Na2ZnSnSe2S2 (C2) by DFT-HSE06 (remark: doubtful: it includes the strain energy of another functional's geometry) -> mixing enthalpy with respect to I-42m Na2ZnSnS4 and I-42m Na2ZnSnSe4 3.033 meV/atom